{"formula": "rhombohedral CdGaSbSe", "sg": "#160", "xc": "DFT-PBEsol", "frequency of the lowest Γ-point optical mode (negative values denote imaginary frequencies) [cm-1]": 38.00}
{"formula": "BeCuF4", "sg": "P21/c", "xc": "hybrid DFT (HSE06)", "ΔEf [eV atom⁻¹]": -2.43}
{"formula": "Mg2GeSiAs4", "sg": "I-4", "xc": "CAM-B3LYP", "bulk modulus K [GPa]": 66}
{"formula": "Pb5Hg2S6Se", "sg": "Imm2", "xc": "hybrid DFT (HSE06)", "D_calc [g/cm3]": 6.082, "average nearest-neighbor distance [Å]": 2.760, "a-axis length [Å]": 4.422, "b [Å]": 4.552, "unit cell dimension c [Å]": 46.34, "average distance from the Pb site to its 4 nearest neighbors [Å]": 2.860}
{"formula": "orthorhombic InRuIrSn", "sg": "#44", "xc": "hybrid DFT (HSE06)", "theoretical band gap [eV]": 0.00}
{"formula": "MgTlInCl4", "sg": "Cm", "xc": "DFT-PBEsol", "ΔEf [eV atom⁻¹]": -1.33}
{"formula": "trigonal Ca₃S₂Se", "sg": "#164", "xc": "DFT-PBEsol", "volume [Å³ per atom]": 23.3}
{"formula": "Sc2ZnSnO6", "sg": "R3", "case": "-1% uniaxial strain along [0001]", "xc": "hybrid DFT (HSE06)", "theoretical band gap [eV]": 4.87}
{"formula": "monoclinic SrMg₄S₃O₂", "sg": "#8", "xc": "DFT (r2SCAN)", "remark": "doubtful: the cell and its end members may not have kept one structure", "mixing energy relative to SrMg₄S₅ and SrMg₄O₅ in the C2/m structure [meV/atom]": 128.7}
{"formula": "tetragonal TaGe", "sg": "#109", "xc": "hybrid DFT (HSE06)", "frequency of the lowest Γ-point optical mode (negative values denote imaginary frequencies) [cm-1]": 87.92}
{"formula": "cubic C", "sg": "#227", "case": "-0.5% uniaxial strain along [110]", "xc": "DFT (r2SCAN)", "remark": "without LO-TO splitting", "top zone-centre optical mode [cm-1]": 1336, "measured": "unstrained C (diamond, Fd-3m): highest zone-centre phonon = 1332 cm⁻¹ (single crystal, T2g, Raman)"}
{"formula": "trigonal In₆P₂AsSb₃", "sg": "#156", "xc": "DFT-PBEsol", "bulk modulus K [GPa]": 50}